Calculated properties

Task: estimate the rev-vdW-DF2 result for the formation of HN(CH<sub>3</sub>)<sub>2</sub>* and Si* from SiN(CH<sub>3</sub>)<sub>2</sub>* and H* on the Si-terminated IrSi (011) facet (axis convention b < a < c).
Answer: TS N···Si distance (bond cleavage) 3.47 angstrom, length of the forming N-H bond in the transition state 1.60 angstrom, transition-state imaginary-mode wavenumber with immobile slab atoms, sign dropped 743 cm-1, Bader charge on the adsorbate in the transition state (net) 0.20 e and zero-point energy correction to the forward activation energy -0.07 eV